G0W0@r²SCAN+U with spin-orbit coupling gives Mn3O4 (I41/amd) (on the r2SCAN+U structure) a calculated Eg of 2.58 eV.
LC-ωPBE predicts that Ba6SbB3S12 (P21/c) (on the r2SCAN+rVV10 structure) has a calculated Eg of 8.09 eV.